## Ca₄Cu in Pm3̄m, cubic
r²SCAN results
remark: doubtful
D(E) averaged from about 0.4 eV below to about 0.4 eV above E_F: 0.977 states/eV per atom

## scheelite-type YVO4 in I41/a, Pt substituting for V, 1 in 4
mBJ results
net spin magnetization integrated over the cell: 1 μ_B
maximum local spin moment: 0.422 μ_B

## Ti₃Ru₂(101) surface in P4/mmm, tetragonal, film 11.9 angstroms in thickness
GGA-PBEsol results
D(E) averaged from about 0.2 eV below to about 0.2 eV above E_F: 0.788 states/eV per atom

## Be₃ZnTeS₃ in R3m, rhombohedral
PET-MAD-S 1.6 (machine-learned potential) results
formation energy: -0.9 eV/atom